Calculated properties

ScAu4In in Cmmm; r2SCAN; field gradient Vzz (Sc) -2.19 ×10²¹ V/m²; field gradient's asymmetry (Sc) 0.00; quadrupole coupling size (Sc) 11.6 MHz; highest NQR line (Sc) 2.49 MHz; field gradient Vzz (In) 3.44 ×10²¹ V/m²; field gradient's asymmetry (In) 0.61
Pt2B in No. 62; r2SCAN; field gradient Vzz (B) -0.68 ×10²¹ V/m²; field gradient's asymmetry (B) 0.54; quadrupole coupling size (B) 0.668 MHz; highest NQR line (B) 0.350 MHz
CsZnScSe3 in No. 63; r2SCAN+rVV10; field gradient Vzz (Cs) 7.49 ×10²¹ V/m²; field gradient's asymmetry (Cs) 0.40; quadrupole coupling size (Cs) 0.622 MHz; highest NQR line (Cs) 0.131 MHz; field gradient Vzz (Zn) -2.87 ×10²¹ V/m²; field gradient's asymmetry (Zn) 0.24
TiV6Mo2 in No. 12; r2SCAN; field gradient Vzz (Ti) -1.24 ×10²¹ V/m²; field gradient's asymmetry (Ti) 0.69; quadrupole coupling size (Ti) 7.41 MHz; highest NQR line (Ti) 1.51 MHz; field gradient Vzz (Mo) 1.79 ×10²¹ V/m²; field gradient's asymmetry (Mo) 0.85
Na3SrEu2BiSb2 in No. 38; r2SCAN+rVV10; field gradient Vzz (Sr) 5.07 ×10²¹ V/m²; field gradient's asymmetry (Sr) 0.21; quadrupole coupling size (Sr) 37.4 MHz; highest NQR line (Sr) 6.20 MHz; field gradient Vzz (Eu) 10.7 ×10²¹ V/m²; field gradient's asymmetry (Eu) 0.05
LuNiGe2 in No. 63; r2SCAN; field gradient Vzz (Lu) 9.39 ×10²¹ V/m²; field gradient's asymmetry (Lu) 0.15; quadrupole coupling size (Lu) 792 MHz; highest NQR line (Lu) 169 MHz; field gradient Vzz (Ni) -1.45 ×10²¹ V/m²; field gradient's asymmetry (Ni) 0.63
Ti3Ir2Pd in P4/mmm; r2SCAN; field gradient Vzz (Pd) 4.04 ×10²¹ V/m²; field gradient's asymmetry (Pd) 0.00; quadrupole coupling size (Pd) 64.4 MHz; highest NQR line (Pd) 19.3 MHz
CaY3As4 in P2/c; r2SCAN+rVV10; field gradient Vzz (Ca) 0.09 ×10²¹ V/m²; field gradient's asymmetry (Ca) 0.09; quadrupole coupling size (Ca) 0.084 MHz; highest NQR line (Ca) 0.018 MHz
CaSnSiS4 in P21/m; r2SCAN+rVV10; field gradient Vzz (Si) -1.59 ×10²¹ V/m²; field gradient's asymmetry (Si) 0.29
HfMnFe in No. 74; r2SCAN; field gradient Vzz (Hf) 2.74 ×10²¹ V/m²; field gradient's asymmetry (Hf) 0.78; quadrupole coupling size (Hf) 223 MHz; highest NQR line (Hf) 44.7 MHz; field gradient Vzz (Mn) -3.34 ×10²¹ V/m²; field gradient's asymmetry (Mn) 0.09
Y2CuAl3 in No. 8; r2SCAN; field gradient Vzz (Cu) -1.41 ×10²¹ V/m²; field gradient's asymmetry (Cu) 0.80; quadrupole coupling size (Cu) 7.49 MHz; highest NQR line (Cu) 4.12 MHz
MgPtZn2 in No. 62; r2SCAN; field gradient Vzz (Mg) 2.82 ×10²¹ V/m²; field gradient's asymmetry (Mg) 0.94; quadrupole coupling size (Mg) 13.6 MHz; highest NQR line (Mg) 3.63 MHz; field gradient Vzz (Zn) 9.05 ×10²¹ V/m²; field gradient's asymmetry (Zn) 0.77
Cu2Ti5S10 in No. 2; r2SCAN; field gradient Vzz (Cu) 0.94 ×10²¹ V/m²; field gradient's asymmetry (Cu) 0.46; quadrupole coupling size (Cu) 5.02 MHz; highest NQR line (Cu) 2.60 MHz
C12H18Br2 in P21/c; r2SCAN+rVV10; field gradient Vzz (Br) 70.6 ×10²¹ V/m²; field gradient's asymmetry (Br) 0.06; quadrupole coupling size (Br) 527 MHz; highest NQR line (Br) 264 MHz
BaSrPt4Sn2 in No. 187; r2SCAN; field gradient Vzz (Ba) -16.2 ×10²¹ V/m²; field gradient's asymmetry (Ba) 0.00; quadrupole coupling size (Ba) 92.3 MHz; highest NQR line (Ba) 46.1 MHz; field gradient Vzz (Sr) -7.13 ×10²¹ V/m²; field gradient's asymmetry (Sr) 0.00
Ti2Ru3Sn in No. 123; r2SCAN; field gradient Vzz (Ti) 1.23 ×10²¹ V/m²; field gradient's asymmetry (Ti) 0.00; quadrupole coupling size (Ti) 7.35 MHz; highest NQR line (Ti) 1.57 MHz; field gradient Vzz (Sn) -7.79 ×10²¹ V/m²; field gradient's asymmetry (Sn) 0.00
Na3N in No. 62; r2SCAN; field gradient Vzz (N) -2.16 ×10²¹ V/m²; field gradient's asymmetry (N) 0.37; quadrupole coupling size (N) 1.07 MHz; highest NQR line (N) 0.898 MHz
RbLiMnI4 in I-4; r2SCAN+U+rVV10; field gradient Vzz (Rb) 0.73 ×10²¹ V/m²; field gradient's asymmetry (Rb) 0.00; quadrupole coupling size (Rb) 2.35 MHz; highest NQR line (Rb) 1.18 MHz; field gradient Vzz (Li) 0.024 ×10²¹ V/m²; field gradient's asymmetry (Li) 0.00
Ti4IrIn in C2/m; r2SCAN; field gradient Vzz (In) -9.47 ×10²¹ V/m²; field gradient's asymmetry (In) 0.54; quadrupole coupling size (In) 177 MHz; highest NQR line (In) 28.7 MHz
C7H9Cl2GaN in No. 12; r2SCAN+rVV10; field gradient Vzz (N) -4.66 ×10²¹ V/m²; field gradient's asymmetry (N) 0.01; quadrupole coupling size (N) 2.30 MHz; highest NQR line (N) 1.73 MHz; field gradient Vzz (Ga) -9.98 ×10²¹ V/m²; field gradient's asymmetry (Ga) 0.20
Pd6CuGa5 in No. 10; r2SCAN; field gradient Vzz (Cu) 0.63 ×10²¹ V/m²; field gradient's asymmetry (Cu) 0.85; quadrupole coupling size (Cu) 3.34 MHz; highest NQR line (Cu) 1.86 MHz
TaNb3Ga2C2 in No. 156; r2SCAN; field gradient Vzz (Ta) 8.18 ×10²¹ V/m²; field gradient's asymmetry (Ta) 0.00; quadrupole coupling size (Ta) 627 MHz; highest NQR line (Ta) 134 MHz
Bi2Te3 in No. 167; r2SCAN+rVV10; field gradient Vzz (Bi) -0.103 ×10²¹ V/m²; field gradient's asymmetry (Bi) 0.00; quadrupole coupling size (Bi) 1.05 MHz; highest NQR line (Bi) 0.175 MHz; field gradient Vzz (Te) -25.4 ×10²¹ V/m²; field gradient's asymmetry (Te) 0.18
La6FeGa2 in No. 189; r2SCAN; field gradient Vzz (Fe) -5.82 ×10²¹ V/m²; field gradient's asymmetry (Fe) 0.14; field gradient Vzz (Ga) 0.56 ×10²¹ V/m²; field gradient's asymmetry (Ga) 0.09; quadrupole coupling size (Ga) 2.33 MHz; highest NQR line (Ga) 1.17 MHz